We ran optB88-vdW on nickel metasilicate(001) [C2/c, monoclinic] (4.9 Å film) and found that its magnetic moment is 0.40 μB/atom.